Computed values

[r2SCAN ΔSCF on r2SCAN+rVV10 geometries] HfO2 (amorphous, 6.7 surface F per nm²), Ta atom (bonded to 5 Cl, and to F of the surface) of intact adsorbed TaCl5, coverage 0.84 per nm² (remark: its lab check passed, but had no case like this; one small patch, and a learned potential made the glass; the surface is metastable, as it has a lower form; its calibration, in a metal, may not carry over; less sure, as electrons probably drifted into a level that the hole pulls down; less sure for a transition metal in a compound): EB(Ta 4f7/2) (adsorbate-free surface E_vac = 0, calibrated to one experimental line) = 33.58 eV
[PBEsol ΔSCF on r2SCAN+rVV10 geometries] clean (110) surface of tantalum, surface Ta atom (bonded to 10 Ta, and to Si and I of the adsorbate; 0.1 Å above the adsorbate-free surface's top heavy atom) beside reacted SiH2I2 (split into SiH (on Ta), H (on Ta) and 2 × I (on Ta)), coverage 0.81 per nm² (remark: its lab check passed, but had no case like this; other products may be lower): EB(Ta 4f7/2) (EF = 0, calibrated to one experimental line) = 22.15 eV, ΔEB(Ta 4f7/2) relative to the substrate line = 0.59 eV